Computed values

r2SCAN on r2SCAN+rVV10 geometries run on bare NiSi(010), in the setting Pnma, whose b is the shortest axis, surface Ni atom (bonded to 4 Si, and to Cl of the adsorbate; 0.2 Å above the adsorbate-free surface's top heavy atom) beside intact adsorbed SiH3Cl, coverage 0.89 per nm² (remark: the thin slab distorts; the surface is metastable, as it has a lower form; partly dissociated, with a bond stretched by over 18%; at best metastable, as a reacted form is lower) finished: Bader charge of Ni (ground state) = -0.29 e, Bader charge of Ni (with the core hole, counting its charge) = 0.06 e
r2SCAN on r2SCAN+rVV10 geometries run on clean NiAl(110) surface, surface Ni atom (bonded to 6 Al and 4 Ni, and to O of the adsorbate; 0.2 Å below the adsorbate-free surface's top heavy atom; one of 2 alike) beside reacted H2O2 (split into 2 × OH (on Al and Ni)), at a coverage of 1.08/nm² (remark: other products may be lower) finished: Bader charge of Ni (ground state) = -1.33 e, Bader charge of Ni (with the core hole, counting its charge) = -0.62 e
r2SCAN+rVV10 run on single Ni atom on freestanding pristine monolayer PtS2 in the 1T phase, relaxed adsorption geometry finished: Bader charge of Ni = 0.48 e, Hirshfeld moment of Ni = 0.00 μB, net spin moment = 0 μB, shortest Ni-S distance = 2.17 Å, shortest Ni-Pt distance = 2.53 Å
DFT (r2SCAN) run on ruthenium aluminide (space group Pm-3m), Ni substituting for Al (NiAl) finished: Bader charge of Ni = 0.06 e, magnetic moment of Ni = 0.0 μB, relaxation volume = -2.4 Å³, shortest Ni-Ru distance = 2.54 Å, shortest Ni-Al distance = 2.99 Å
r2SCAN+rVV10 run on one Ni atom on free-standing monolayer 1H-WSe2 with two neighbouring Se vacancies in the upper face, where it lands from below finished: Bader charge of Ni = 0.24 e, Hirshfeld moment of Ni = 0.00 μB, net spin moment = 0 μB, shortest Ni-Se distance = 2.20 Å, shortest Ni-W distance = 2.56 Å
r2SCAN+rVV10 run on single Ni atom on suspended graphene with a hexavacancy (one C6 ring missing) whose 6 rim atoms are each saturated with one F, relaxed adsorption geometry finished: Bader charge of Ni = 0.48 e, Hirshfeld moment of Ni = 0.00 μB, net spin moment = 0 μB, shortest Ni-C distance = 1.81 Å
r2SCAN+rVV10 run on one Ni atom on unsupported monolayer h-BN with one missing N atom, deposited from above, final relaxed position finished: Bader charge of Ni = -0.58 e, Hirshfeld moment of Ni = 0.59 μB, net spin moment = 1 μB, shortest Ni-B distance = 1.88 Å